DFT results

Sc<sub>3</sub>GaB<sub>5</sub>Al<sub>3</sub>N<sub>12</sub> (P31m) by HSE06 (remark: doubtful: it includes the strain energy of another functional's geometry) → energy of mixing ΔE<sub>mix</sub> (reference states: ScGa<sub>2</sub>AlN<sub>4</sub> and ScB<sub>2</sub>AlN<sub>4</sub>, both in space group P3m1) -5.018 meV/atom
Sc<sub>3</sub>Ga<sub>5</sub>BAl<sub>3</sub>N<sub>12</sub> (P31m) by optB86b-vdW (remark: doubtful: it includes the strain energy of another functional's geometry) → energy of mixing ΔE<sub>mix</sub> (reference states: ScGa<sub>2</sub>AlN<sub>4</sub> and ScB<sub>2</sub>AlN<sub>4</sub>, both in space group P3m1) -4.471 meV/atom